Simulation summary

Q: What does DFT (PBEsol) give for chlorine grain boundary diffusion in fcc rhodium at the Σ9 (221)[1$\bar{1}$0] symmetric tilt GB (remark: the same calculation in r2SCAN missed its lab check)?
A: The energy of substitutional Cl above the most favourable Cl configuration there is 0.00 eV, the relative stability of the Cl_Rh–V_Rh pair (energy above the most stable Cl state there) is 0.60 eV and the ΔE of the Cl interstitial or interstitialcy vs. the most stable Cl configuration there is 0.52 eV.

Q: What does RPBE//rev-vdW-DF2 give for the splitting of H$_2$* into 2 H* on Al-terminated Al$_3$Ta(110) with Cl precoverage of 8.6 per nm² (1.4 nm² cell) (remark: the layer has a lower arrangement that the search missed; the surface itself rearranges; may include a further rebuilding of the surface; the saddle is mainly another motion than the bond's breaking; it binds differently on the clean surface)?
A: The transition-state destabilisation relative to the clean surface, both energies referenced to the gas (positive = less stable) is -0.11 eV.

Q: What does HSE06 on r²SCAN geometries give for an O atom (bonded to 1 In and 2 Zn; to 2 In and 1 Zn without the defect; 3.67 Å from the defect) at interstitial H (charge -1; as a hydroxyl; nearest metals In at 2.5 Å, Zn at 2.5 Å, Zn at 2.6 Å, Zn at 2.6 Å and Zn at 2.7 Å) in a-In-Zn-O (cation ratio In:Zn = 1:3) (remark: such values missed their lab check; a learned potential made the glass; it may ionize in a larger cell; metals trap two of the electrons, and in HSE06 such forms are almost never as stable as charge +1; includes a lasting rearrangement of the glass)?
A: The ¹⁷O quadrupolar coupling constant C_Q is -5.20 MHz.

Task: estimate the r2SCAN meta-GGA result for a free-standing 5.1 nm thick (0001) film of Ti (space group P63/mmc) (22 atomic layers, 300 K, current along [11-20], by projection on atomic spheres) (remark: magnetic here, unlike the bulk, perhaps spuriously; functionals differ widely on its moments).
Answer: fraction of the ballistic conductance carried by layer 7 from the top 4.7 %, fraction of the ballistic conductance carried by layer 8 from the top 4.7 %, fraction of the ballistic conductance carried by layer 9 from the top 4.7 %, fraction of the ballistic conductance carried by layer 10 from the top 4.7 % and fraction of the ballistic conductance carried by layer 11 from the top 4.6 %

Task: estimate the PBEsol ΔSCF on r²SCAN+rVV10 geometries result for an N atom (in C4H13HfN2O; bonded to 2 C and Hf) of the adsorbed product of the step O-Hf(NMe2)3* + H2O → O-Hf(NMe2)2(OH)* + HNMe2 (earlier: Hf(NMe2)4 binds at O-H and loses NMe2 as HNMe2) on non-crystalline HfO$_2$ carrying 6.7 OH per nm² of surface (coverage 0.84 per nm²) (remark: not checked against measurements; one small patch, and a learned potential made the glass; the product may have lower forms).
Answer: shift of the nitrogen 1s binding energy from that of nitrogen bonded to 2 C and one Hf in tetrakis(dimethylamino)hafnium vapour -0.57 eV

Q: What does DD-RSH-CAM give for Pt on Ti's site in tetragonal BaTiO3 (space group P4mm) (remark: the perfect host is probably unstable at 0 K; a charge may not be stable)?
A: The emission bandwidth at 300 K for hole capture by a center of charge -1 is 0.85 eV.

Q: What does HSE06 hybrid DFT give for $\mathrm{P_{Si}}$-$\mathrm{B_{Si}}$ in sinoite (Si$_2$N$_2$O) (in its lowest form at each charge) (remark: the supercell may bias an open shell's anisotropy; not checked against measurements)?
A: The P$_{min}$ (q = +1, E$_F$ at VBM), lowest principal value of the elastic dipole tensor P$_{ij}$ (P > 0 for expansion) is -19.6 eV, the intermediate principal component of the defect elastic dipole in charge state +1, Fermi energy at the valence-band maximum, positive for a defect that expands the host is -14.5 eV and the largest principal elastic dipole component, q = +1, Fermi level referenced to and set at the VBM (positive sign for lattice dilation) is -12.7 eV.

Task: estimate the r2SCAN meta-GGA result for an O vacancy with one H 2.5 Å away (charge 0; as H on metal; the missing O was bonded to 1 Ga and 2 Zn; the metals nearest to the vacant site are Ga at 1.6 Å, Zn at 1.7 Å, Zn at 2.3 Å, Ga at 3.2 Å and Ga at 3.4 Å) in a-Ga-Zn-O (cation ratio Ga:Zn = 1:1) (remark: not checked against measurements; a learned potential made the glass; this form is never the stable one in HSE06).
Answer: RMS field spread σ$_B$ of the whole In, Ga and H EPR hyperfine pattern about its center of gravity 26.0 mT, residual In, Ga and H hyperfine-induced ESR width without the dominant nucleus (SD of the full spectrum about its centre) 3.1 mT and participation ratio P of the spin distribution (~160-atom cell, whole cell = 1) 0.043

Q: What does r²SCAN+rVV10 give for the reaction O-H* + O-Al(OiPr)2* → (O)2Al(OiPr)* + iPrOH (later ligand exchange; following O-H* + Al(OiPr)3 → O-Al(OiPr)2* + iPrOH; the grafted Al is bonded to one O and one OH of the surface) on non-crystalline SiO$_2$ bearing 4.1 surface OH groups per nm² (1.45 nm² cell) (remark: one patch of a glass that a learned potential made)?
A: The zero-point correction to the activation barrier is -0.15 eV and the zero-point contribution to the reaction energy, products at infinite separation is -0.05 eV.

Task: estimate the PBE0-D3(BJ)/SMD//B3LYP-D4 with no outer waters result for the aqueous equilibrium [Au(C2H4O2)(OH)(H2O)2]²⁺ + C2H3O2⁻ ⇌ [Au(C2H3O2)2(H2O)2]⁺ + H2O (ligand, in any protonation state: acetate) (remark: the same calculation in ωB97M-V/SMD missed its lab check; the method's mean absolute error on like measurements is 10.0 log units).
Answer: lg K for complex formation at 25 °C 20.3

Task: estimate the TASK on r²SCAN geometries result for Zn$_2$SnO$_4$ (P$_{4122}$) with Ce replacing 12.5% of the Zn atoms, i.e. 3.1×10²¹ Ce atoms per cm³ (periodic array of neutral dopants, site beside 4 O, at the undoped r2SCAN lattice, no spin-orbit coupling) (remark: not checked against measurements).
Answer: energy of the lowest minority-spin VBM-derived level relative to the undoped VBM -0.400 eV, host VBM character of the lowest VBM-derived minority-spin level 18 %, doping-induced valence-band-edge shift ΔE$_v$ for the second-lowest split component (minority spin) -0.290 eV, spectral weight of the second-lowest-energy component of the split valence band maximum in the minority-spin channel 14 %, shift on doping of the third-lowest level into which the valence band edge splits, minority spin -0.225 eV and spectral weight fraction of the third-lowest component of the split valence band edge, minority spin 8 %

Task: estimate the r²SCAN+rVV10//rev-vdW-DF2 result for CH3 adsorbed on Al-terminated RuAl(100) precovered with 22.3 Ru per nm² (1.07 nm² cell) (remark: the same calculation in rev-vdW-DF2 missed its lab check on clean surfaces; the surface itself rearranges; the layer rearranges into a lower form than its reference; the layer is metastable).
Answer: adsorbate binding energy (negative = attractive) -2.59 eV and E$_{ads}$ − E$_{ads}$(clean surface), positive if weaker -0.47 eV

Q: What does rev-vdW-DF2 on r²SCAN+rVV10 geometries give for the reaction Si-O + H2O → Si-OH + H-O of one molecule with one Si-O bond in vitreous TiSi$_2$O$_6$ (at one 1.64 Å bond picked for a low product, with the attacked Si bonded to 4 O, and the leaving O to 1 Si and 1 Ti at an angle of 140° to the bond) (remark: not checked against measurements; a learned potential made the glass; other bonds change too; the search is unsure in glasses with a metal)?
A: The encounter complex energy relative to the infinitely separated molecule and glass is -0.99 eV.

Q: What does r²SCAN with a full core hole give for an O atom (neighbours Ga at 1.92 Å (which has 3 O), In at 2.15 Å (5 O), In at 2.23 Å (6 O), In at 2.39 Å (6 O); 3.2 Å from the defect) at an O vacancy (charge 0; the missing O was bonded to 1 In, 1 Ga and 1 Zn; nearest metals Ga at 1.5 Å, In at 1.9 Å, Zn at 2.5 Å, Ga at 3.4 Å and Zn at 3.5 Å) in amorphous In-Ga-Zn-O (In:Ga:Zn = 2:1:1) (remark: such values missed their lab check; a learned potential made the glass)?
A: The E$_{onset}$(with defect) − E$_{onset}$(without defect) for the same atom's O K-edge absorption is -0.16 eV and the ΔE$_{centroid}$ (O K-edge XAS, relative to the same atom without the defect) is 0.04 eV.

Q: What does r²SCAN+rVV10 give for the reaction N-H* + N-Mg(C5H5)* → (N)2Mg* + CpH (later ligand exchange; following N-H* + MgCp2 → N-Mg(C5H5)* + CpH; the grafted Mg is bonded to one N and two NH2 of the surface) on β-Si3N4(0001) with 6.0 NH2 and 6.0 NH per nm² (1.50 nm² cell) (remark: not checked against measurements)?
A: The energy of the separated products relative to the initial state is 1.90 eV, the energy change to the adsorbed products, before desorption is 1.26 eV and the volatile by-product desorption energy is 0.64 eV.

Q: What does RPBE + harmonic transition-state theory on rescaled r²SCAN geometries and vibrations give for I migration by the interstitial mechanism in RhSi (space group Pnma) (at rest I takes a site of Si and pushes that atom out, in the fastest direction, along [010], under 1 bar of I2, as if the solution stayed dilute and no compound formed) (remark: not checked against measurements; the lowest interstitial has a host atom off its site, which may take a high barrier to reach; the small cell strains the interstitial, raising its energy; the small cell strains the saddle, raising its energy; one saddle of the network is mostly a move of host atoms, with an assumed prefactor; a lower path may have been missed)?
A: The log10 permeability in atoms/(m·s) at 100 °C is -98.8, the log10 permeability in atoms/(m·s) at 400 °C is -47.1 and the log10 permeability in atoms/(m·s) at 800 °C is -23.0.